Computed values

MACE-MPA-0 (machine-learned potential) run on LuCoNiAs2 (P4/nmm) finished: E_f = -0.70 eV atom⁻¹